With B2GP-PLYP-D3(BJ)//ωB97X-D3(BJ), we obtain for the gas-phase ion-pair formation e⁻ + HNEt2 → CH3CHNHCH2CH3⁺ + H⁻ + e⁻ (parent molecule: diethylamine) (remark: not checked against measurements) a 0 K thermochemical limit for the reaction of 8.43 eV.

Calculations on Bi-site Cl in free-standing BiOCl single layer with HSE06 (remark: one charge is never the lowest in HSE06 (negative U); such values missed their lab check) yield a (0/-) CTL above the VBM of 2.06 eV, a (0/-) CTL below the CBM of 1.71 eV and a vacuum-aligned ε(0/-1) of -6.12 eV.